At the r2SCAN level, YInSSe (#160) shows a mean atomic volume of 28 Å3/atom.
According to LDA, LaH2Br (R-3m) has a mean atomic volume of 17 Å3/atom.